* single interstitial Mn atom in a-HfSiO4, charge +2, mean over cells' lowest sites: DFT-r2SCAN (remark: a learned potential made the glass) Bader partial charge of manganese 1.55 e, total spin magnetic moment 5 μB
* orthorhombic dinickel silicide [Pnma], interstitial Mn diffusion, axes b < a < c: DFT-r2SCAN Bader charge on Mn in the most stable configuration 0.74 e, magnetic moment of Mn in the lowest-energy state 3.34 μB, ground-state relaxation volume 21.9 Å³, d_min(Mn-Si) in the lowest-energy configuration 2.45 Å, d_min(Mn-Ni) in the lowest-energy configuration 2.59 Å
* cubic nickel monoaluminide [Pm-3m], Mn on Al's site at the antiphase boundary on (112), with a shift of 1/2[11-1]: DFT-r2SCAN (remark: this method probably overstates the magnetism) manganese Bader net charge at the nearest site to the fault plane 0.34 e, nearest-neighbor distance of Mn on the site nearest the fault plane 2.474 Å, QTAIM charge of Mn at a site remote from the fault 0.60 e, Mn nearest-neighbour distance far from the fault plane 2.514 Å, V_rel (far from the fault) 1.2 Å³